Simulation summary

PBEsol at r2SCAN's lattice predicts that the O_As–Si_Al complex in B3 aluminium arsenide (trigonal C_3v center, charge q = +1) has a mean distance from O to 3 Al neighbours (for the defect's O, 64-site cell, one k-point) of 1.913 Å and a mean distance from Si to 3 As neighbours (for the defect's Si, 64-site cell, one k-point) of 2.377 Å.